DFT results

HSE predicts that one Si atom replacing C in the vicinity of the SiO2/4H-SiC(11-20) interface (2.0 Å past interface 2 into 4H-SiC, position bonded to 4 silicon atoms) (remark: one site in one model; a metastable level; includes a wider rearrangement of the stack; not converged with the cell's size; its depth differs with its charge; this method missed its lab check) has a defect level (+2/+1) above EV of 4H-SiC of 1.30 eV, a depth of the +2/+1 charge transition level below the conduction band edge of 4H-SiC of 1.83 eV, a thermodynamic transition level ε(+2/+1) relative to the valence band maximum of amorphous SiO2 of 3.42 eV and a (+2/+1) charge transition level below the CBM of amorphous SiO2 of 4.05 eV.

optB88-vdW//rev-vdW-DF2 predicts that scission of SiH2I* into SiHI* and H* on the (100) face of the δ phase of Ni2Si terminated by Ni (axes b < a < c) (remark: not checked against measurements; a pose with a barely broken bond is lower) has a ΔE_rxn (species adsorbed separately) of 0.22 eV.

HSE predicts that Sb on N's site in beta-Si3N4 [P63/m] (on the N site with 3 Si neighbours at a mean 1.74 Å, net spin 1 μB at charge +3 and 0 μB at charge +2, in a metastable form at charge +2) (remark: it has rearranged away from the named sites; such values missed their lab check) has a reorganization energy in charge state +3, from the optimized geometry of charge state +2 of 0.79 eV, a Huang-Rhys parameter for charge state +3, from the relaxed geometry of charge state +2 of 19, an effective mode energy in charge state +3, one-dimensional +3/+2 configuration coordinate of 33 meV, a reorganization energy in charge state +2, from the optimized geometry of charge state +3 of 0.84 eV, a Huang-Rhys parameter for charge state +2, from the relaxed geometry of charge state +3 of 19 and an effective mode energy in charge state +2, one-dimensional +3/+2 configuration coordinate of 36 meV.

B2GP-PLYP-D3(BJ)//ωB97X-D3(BJ) gives gaseous TaCl5(SMe2) (name: pentachloro(dimethyl sulfide)tantalum) (remark: not checked against measurements; DFT may falsely share the charge between the ion's pieces) an adiabatic IE to a weakly bound cationic complex of fragments of 8.99 eV.